Simulation summary

When a gas-phase intermediate on the protolysis route from Ta(NH₂)I₄ + NH₃ to Ta(NH₂)₂I₃ + HI (spin singlet, having only the reactant's H-N and the product's Ta-N among the reacting bonds) is calculated with PW6B95-D3(BJ)//ωB97X-D3(BJ) (remark: not checked against measurements), the enthalpy at 298 K relative to the separated reactants is 4.9 kJ/mol.
When the product adduct in the gas-phase ligand-exchange reaction of W(CH₃)₆ with AlCl₃ to give W(CH₃)₅Cl and Al(CH₃)Cl₂ (in the singlet electronic state) is calculated with ωB97M-V//ωB97X-D3(BJ) (remark: not checked against measurements), the enthalpy at 298 K relative to the separated reactants is -113.9 kJ/mol.
We ran PW6B95-D3(BJ)//ωB97X-D3(BJ) on an intermediate of the gas-phase protolysis Co(EtCp)2 + HCl → Co(EtCp)Cl + EtCpH (doublet, whose only reacting bonds are the old Co-C and the new H-C; EtCpH: 1-ethylcyclopentadiene) (remark: not checked against measurements) and found that its enthalpy at 298 K relative to the separated reactants is 74.4 kJ/mol.
When the initial complex formed between WO₂Cl₂ and CH₃SH in the gas phase before protolytic cleavage to WO₂(CH₃S)Cl and HCl (in the singlet electronic state) is calculated with PW6B95-D3(BJ)//ωB97X-D3(BJ) (remark: not checked against measurements), the enthalpy at 298 K relative to the separated reactants is -42.8 kJ/mol.
We ran ωB97M-V//ωB97X-D3(BJ) on the reactant complex of the gas-phase abstraction Rh(C2H4)2(acac) + F → Rh(CH3C(O)CHC(CH2)O)(C2H4)2 + HF (doublet; acac: acetylacetonate) (remark: not checked against measurements) and found that its enthalpy at 298 K relative to the separated reactants is -229.0 kJ/mol.
We ran PBE0-D3(BJ)//ωB97X-D3(BJ) on the reactant complex of the gas-phase abstraction Si(CH3)3(N(CH3)2) + Br → Si(CH2)(CH3)2(N(CH3)2) + HBr (doublet state) (remark: not checked against measurements) and found that its enthalpy at 298 K relative to the separated reactants is -79.5 kJ/mol.
When the reactant complex of the gas-phase ligand exchange Ir(CH3)F5 + Al(CH3)3 → Ir(CH3)2F4 + Al(CH3)2F (quartet) is calculated with ωB97M-V//ωB97X-D3(BJ) (remark: not checked against measurements; strong spin-orbit coupling is left out), the enthalpy at 298 K relative to the separated reactants is -282.5 kJ/mol.
When the pre-reactive complex for gas-phase ligand exchange between RhF₆ and BCl₃ to form RhClF₅ and BCl₂F (quartet state) is calculated with PBE0-D3(BJ)//ωB97X-D3(BJ) (remark: not checked against measurements), the enthalpy at 298 K relative to the separated reactants is -91.2 kJ/mol.